First-principles data

* CH2CNH on Co/Si-terminated CoSi2(110): rev-vdW-DF2 d(C_ads–Co_surf), shortest 2.19 angstrom, d(C_ads–Si_surf), shortest 1.87 angstrom, d(N_ads–Si_surf), shortest 1.83 angstrom, d_max(C-H) within the adsorbate 1.10 angstrom, C–C bond distance in the adsorbate 1.41 angstrom, adsorbate C–N bond length 1.35 angstrom
* CH on the Al/Co-terminated (110) surface of CoAl at an initial AlCl coverage of 4.4 nm⁻², 0.91 nm² cell: rev-vdW-DF2 d(C_ads–Co_surf), shortest 1.82 angstrom, d(C_ads–Al_surf), shortest 2.36 angstrom, adsorbate C–H bond length 1.10 angstrom